Computed values

Experiment gives unstrained ZnO (P63mc) a transverse speed of sound of 2.945 km/s (300 K). Experiment gives unstrained ZnO (wurtzite, P63mc) a Debye temperature of 416 K (calorimetric, low-temperature limit). Experiment gives unstrained ZnO (zincite, P63mc) a longitudinal speed of sound of 6.4 km/s.
Q: What does DFT (PBEsol) give for ZnO (space group F-43m) (-2% isotropic strain within the (111) plane)?
A: The polycrystalline longitudinal sound velocity is 5.957 km/s, the transverse wave speed cT in a polycrystalline solid is 2.487 km/s and the θD^el is 370.8 K.

Q: What does DFT (PBEsol) give for In4Sb3P (space group P-43m)?
A: The polycrystalline longitudinal sound velocity is 3.742 km/s, the transverse wave speed cT in a polycrystalline solid is 2.015 km/s and the θD^el is 210.6 K.

Q: What does DFT (PBEsol) give for rock-salt BaSe (space group Fm-3m) (-0.5% isotropic strain within the (001) plane)?
A: The polycrystalline longitudinal sound velocity is 3.765 km/s, the transverse wave speed cT in a polycrystalline solid is 2.122 km/s and the θD^el is 214.9 K.

Q: What does PET-OMAD-S (machine-learned potential) give for Sr3NBi (space group Pm-3m)?
A: The polycrystalline longitudinal sound velocity is 4.259 km/s, the transverse wave speed cT in a polycrystalline solid is 2.704 km/s and the θD^el is 292.9 K.

Q: What does PET-OMAD-S (machine-learned potential) give for Al3P2N (space group Cmc21)?
A: The polycrystalline longitudinal sound velocity is 8.241 km/s, the transverse wave speed cT in a polycrystalline solid is 4.459 km/s and the θD^el is 584.2 K.

Task: estimate the PET-OMAD-S (machine-learned potential) result for YRh3C (space group Pm-3m).
Answer: polycrystalline longitudinal sound velocity 5.658 km/s, transverse wave speed cT in a polycrystalline solid 2.864 km/s and θD^el 396.8 K

Measurements on AuGa2 (Fm-3m) find a Debye temperature of 140 K (from 197Au recoil-free fraction, Mössbauer recoil-free fraction).
Task: estimate the PET-OMAD-S (machine-learned potential) result for fluorite-type AuGa2.
Answer: polycrystalline longitudinal sound velocity 3.171 km/s, transverse wave speed cT in a polycrystalline solid 1.085 km/s and θD^el 138.3 K

Q: What does DFT (PBEsol) give for TaNbAl6 (space group Cmmm)?
A: The polycrystalline longitudinal sound velocity is 7.004 km/s, the transverse wave speed cT in a polycrystalline solid is 4.367 km/s and the θD^el is 573.1 K.